Within r²SCAN + transition-state theory, V_O in amorphous In-Ga-Zn-O (In:Ga:Zn = 3:2:1 at. ratio) (174-atom supercell, sample 8) (remark: a learned potential made the glass; not checked against measurements) is found to have a log10 of the defect's diffusivity in cm²/s (at 100 °C, Fermi level at the conduction band minimum, with trapping at charge 0) of -19.0, a log10 of the defect's diffusivity in cm²/s (at 200 °C, Fermi level at the conduction band minimum, with trapping at charge 0) of -15.3, a log10 of the defect's diffusivity in cm²/s (at 300 °C, Fermi level at the conduction band minimum, with trapping at charge 0) of -12.9 and a log10 of the defect's diffusivity in cm²/s (at 400 °C, Fermi level at the conduction band minimum, with trapping at charge 0) of -11.4.
Within HSE06-D3(BJ)//r²SCAN+rVV10, the reaction N-H* + MoO2Cl2 → N-MoO2Cl* + HCl at a full inhibitor layer of CF3C2H4SH (bound by CF3C2H4SH + NH2* → C3H4SF3* + NH3; 3.4 per nm²) on amorphous Si<sub>3</sub>N<sub>4</sub> with surface densities of 4.3 NH<sub>2</sub> and 4.3 NH per nm² (supercell area of 1.16 nm²) (remark: not checked against measurements; its edge-sharing tetrahedra may be unusually reactive; one patch of a glass that a learned potential made; the slab has a lower form) is found to have a reaction energy (from the separated reactants to the adsorbed products) of 0.54 eV.
Within PBE0-D3(BJ)/SMD//B3LYP-D4, the breaking of the silicon–silicon bond in Si(SiH<sub>3</sub>)(SnH<sub>3</sub>)(OH)-SiH<sub>3</sub> (a molecular model of SiGeSn) by the F⁻ ion in water (with 3 extra explicit water molecules and 1 M etchant, via an associative route other than the lowest route identified) (remark: this method missed its lab check) is found to have a Gibbs energy barrier at 25 °C (largest rise from the reactants or any minimum reached first) of 81.0 kJ/mol.
Within PBEsol ΔSCF on r²SCAN+rVV10 geometries, a C atom (bonded to 2 H and O, and to Ir of the surface) of intact adsorbed HCHO on pristine iridium (111) substrate (at a coverage of 0.98/nm²) (remark: at best metastable, as a reacted form is lower) is found to have a core-level C 1s binding energy (from the Fermi level, calibrated to one measured line) of 284.45 eV.
The reaction [C4H10O3P]H* + HfCl4 → [C4H10O3P]HfCl3* + HCl at a full inhibitor layer of butylphosphonic acid (bound by BuPO3H2 + OH* → PC4H10O3* + H2O; 3.4 per nm²) on amorphous TiO2 with 4.1 OH per nm² (1.46 nm² cell) was studied in optB88-vdW//r²SCAN+rVV10 (remark: not checked against measurements; one patch of a glass that a learned potential made), where its reaction energy (from the separated reactants to the separated products) equals -0.79 eV.
Within ωB97M-V//ωB97X-D3(BJ), the gas-phase dissociation InMe(dmp) → In(dmp) + CH3 (dmp: 3-dimethylaminopropyl) (remark: not checked against measurements) is found to have a bond dissociation energy at 0 K of 1.30 eV.
Within CCSD(T)//ωB97X-D3(BJ), the gas-phase dissociative electron attachment e⁻ + ZnH(SiMe3) → Zn(SiMe3) + H⁻ (remark: not checked against measurements) is found to have a thermochemical threshold energy at 0 K of 2.49 eV.
gaseous Ti(N(CH3)2)3(HCOO) was studied in ωB97X-D3(BJ), where its dipole moment equals 1.25 D.
the reaction C<sub>2</sub>F<sub>5</sub>(g) → CF<sub>3</sub>(g) + CF<sub>2</sub>(g) (parent molecule: pentafluoroethyl radical) was studied in ωB97M-V//ωB97X-D3(BJ) (remark: not checked against measurements), where its bond dissociation energy at 0 K equals 2.38 eV.
Within ωB97M-V without VV10//ωB97X-D3(BJ), gaseous Mg(NHMe)2 (name: bis(methylamido)magnesium) is found to have a dipole moment of 0.45 D.
Within optB88-vdW//r²SCAN+rVV10, the reaction O-H* + Mo(NMe2)4 → O-Mo(NMe2)3* + HNMe2 (Mo(NMe2)4 = tetrakis(dimethylamido)molybdenum) on a-SiO<sub>2</sub> slab with 4.1 surface OH per nm² (supercell area of 1.45 nm²) (remark: not checked against measurements; a structure isn't fully relaxed; one patch of a glass that a learned potential made; the slab has a lower form) is found to have a reaction energy (from the separated reactants to the adsorbed products) of -1.95 eV and a desorption energy of the gaseous product of 0.60 eV.
N at an interstitial site in wurtzite OZn in P6<sub>3</sub>mc (charge +1, Cs symmetry, local vibrational mode: the 2nd highest of 2, mostly of atoms other than the defect's N, in a phonon gap) was studied in DFT-r2SCAN, where its share of the mode's kinetic energy (on an O 1.26 Å from the defect's N) equals 0.76.
Within ωB97M-V/SMD//B3LYP-D4, Al(OH)F(H<sub>2</sub>O)–OAl(OH)<sub>2</sub>(H<sub>2</sub>O) + H2O (aqueous Al–O cleavage, Al<sub>2</sub>O<sub>3</sub> cluster model) (3 extra explicit H2O, pure water, hydrolysis reaction) (remark: this method missed its lab check; the metal has fewer neighbors than in many solids, so may react far more easily than its film; the metal may hold too few waters; ωB97M-V's barriers on metals are below measured ones; forms with a further bridge, which can be much lower, were left out) is found to have a Gibbs energy barrier at 25 °C (largest rise from the reactants or any minimum reached first) of 38.3 kJ/mol and a log10 of the Eyring rate per bond in s⁻¹ (25 °C, in pure water) of 6.1.
wurtzite AlN with 8.33% Ca and 8.33% Zr on the cation sublattice ((0001) film, biaxial strain ε = -2%, one quasi-random cation arrangement in an Al<sub>40</sub>Ca<sub>4</sub>Zr<sub>4</sub>N<sub>48</sub> cell) was studied in DFT-PBEsol (remark: the same calculation in r2SCAN+rVV10 missed its lab check), where its optical permittivity perpendicular to c equals 5.10 and its optical permittivity along c equals 5.37.
Within HSE06 on r²SCAN+rVV10 geometries, Y,F-codoped polar orthorhombic HfO<sub>2</sub> (Pca2₁) with Y on 12.5% of cation sites and F on 6.25% of anion sites (zero external stress, single Hf<sub>28</sub>Y<sub>4</sub>O<sub>60</sub>F<sub>4</sub> SQS cell, concerted ferroelectric switching via tetragonal geometry) (remark: not checked against measurements) is found to have a switching barrier of 79.9 meV per formula unit.
the vapor-phase ligand metathesis of AlF<sub>3</sub> with Zn(C<sub>2</sub>H<sub>5</sub>)<sub>2</sub> giving Al(C<sub>2</sub>H<sub>5</sub>)F<sub>2</sub> and Zn(C<sub>2</sub>H<sub>5</sub>)F was studied in PBE0-D3(BJ)//ωB97X-D3(BJ) (remark: not checked against measurements; the saddle lies below the separated products; part of the path wasn't followed, so the barrier may be higher), where its transition-state enthalpy at 298 K (relative to the separated reactants, singlet path) equals -92.6 kJ/mol.
Within r²SCAN ΔSCF on r²SCAN+rVV10 geometries, a Si atom (bonded to 2 H and 2 N, and to 2 Ni of the surface) of intact adsorbed SiH2(NMe2)2 on clean NiSi(010) (Pnma setting, b the shortest axis) (at a coverage of 0.89/nm²) (remark: not checked against measurements; the thin slab distorts; the surface is metastable, as it has a lower form) is found to have a core-level Si 2p3/2 binding-energy shift (relative to Si bonded to 2 H and 2 N in gaseous SiH2(NMe2)2, after adding the adsorbate-free surface's work function) of -0.48 eV, an initial-state part of the Si 2p3/2 shift (relative to Si bonded to 2 H and 2 N in gaseous SiH2(NMe2)2, after adding the adsorbate-free surface's work function) of 2.33 eV and a final-state (screening) part of the Si 2p3/2 shift (relative to Si bonded to 2 H and 2 N in gaseous SiH2(NMe2)2, after adding the adsorbate-free surface's work function) of -2.81 eV.
Within r²SCAN-D4//ωB97X-D3(BJ), the ionizing electron–Mo(CF<sub>3</sub>)F<sub>5</sub> collision producing MoF<sub>5</sub> + CF<sub>3</sub>⁺ + 2e in the gas phase (remark: not checked against measurements) is found to have a thermochemical threshold energy at 0 K of 10.29 eV.
the reaction Rh(C2H4)2(acac)(g) + 7 HCOOH(g) → Rh(s) + 16 CO(g) + 29/2 H2(g) (acac: acetylacetonate) was studied in optB88-vdW//rev-vdW-DF2 (remark: this method missed its lab check, putting depositions too far uphill), where its electronic reaction energy equals 18.93 eV, its reaction free energy with each gas at 1 bar (200 °C) equals 0.46 eV, its reaction free energy with each gas at 1 bar (300 °C) equals -2.62 eV and its reaction free energy with each gas at 1 bar (400 °C) equals -5.71 eV.
substitutional Lu on the Al site at the 180° domain wall lying in the (11-20) plane of wurtzite AlN (armchair inversion domain boundary, defect charge state 0, one defect per 107 Å² of wall area, wall kept planar as it moves) was studied in PBEsol on r²SCAN+rVV10 geometries (remark: not checked against measurements), where its barrier for the wall to step through the defect (easier direction) equals 1.700 eV, its barrier for the wall to step through the defect (harder direction) equals 1.700 eV, its highest overall climb for the wall to pass the defect (easier direction) equals 1.943 eV, its highest overall climb for the wall to pass the defect (harder direction) equals 1.943 eV and its barrier for the same area of wall without the defect equals 1.873 eV.
An O atom (bonded to 3 Ti at 2.09 to 2.40 Å and 2 Zr at 2.21 to 2.28 Å; 1.4 Å outside the electrode's outer plane that the polarization points away from) in a stack of orthorhombic Hf<sub>0.5</sub>Zr<sub>0.5</sub>O<sub>2</sub> capacitor with TiN(111) electrodes and an excess of 5.6 oxygen atoms per nm² was studied in DFT-r2SCAN (remark: one small model of the interface; the oxide has a head-to-head domain wall), where its Bader charge of O (ground state) equals -1.41 e.
gaseous FeF(CO)4⁻ (singlet, anion of: tetracarbonylfluoroiron) was studied in ωB97X-D3(BJ), where its zero-point energy equals 0.960 eV.
Within r²SCAN+rVV10, a bilayer of MoSSe (Se-Mo-S from the bottom) on MoSSe (S-Mo-Se from the bottom) in AbA BaB stacking (anion positions in capital letters, lowest atomic plane first) (remark: not checked against measurements) is found to have an interlayer spacing between the facing atomic planes of 3.287 Å, an interlayer shear mode of rigid layers of 19.0 cm-1 and an interlayer breathing mode of rigid layers of 32.4 cm-1.
scission of surface-bound Ti(NH<sub>3</sub>)I into surface-bound TiI and NH<sub>3</sub> on the N/Ti termination of TiN(100) was studied in RPBE//rev-vdW-DF2 (remark: this method puts whole depositions too far uphill), where its reaction energy (each species adsorbed separately) equals 0.43 eV.